Calculated properties

Within HSE06 on r2SCAN geometries, an O atom (bonded to 2 In and 1 Ga; 2.72 Å from the defect) at interstitial H (charge +1; as a hydroxyl; nearest metals Ga at 2.5 Å, In at 2.6 Å, Zn at 2.7 Å, Ga at 2.9 Å and Ga at 3.3 Å) in a-In–Ga–Zn–O with cation ratio In:Ga:Zn = 1:3:2 (remark: such values missed their lab check; a learned potential made the glass) is found to have a ¹⁷O quadrupole coupling C_Q (eQV_zz/h) of 5.81 MHz.